{"compound": "ThCs₂Br₆", "space_group": "Fm3̄m", "method": "HSEsol", "formation enthalpy [eV per atom]": -2.01}